Simulation summary

Q: What does r2SCAN give for ZnCu2SiS3Se [Cm]?
A: The formation enthalpy is -0.6 eV per atom.